DFT results

Within r2SCAN+rVV10, the band of the bend of SiH bonded to three Si (2 modes per cell) at the reacting site before the step N-H* + SiMe3(NMe2) → N-SiMe3* + HNMe2 on Si(100)-(2×1), with one NH2 and one H on each dimer, and every NH2 on the same side of the row (1.2 nm² cell) is found to have a harmonic wavenumber of the band's lowest mode of 608 cm-1 and a harmonic wavenumber of the band's highest mode of 624 cm-1.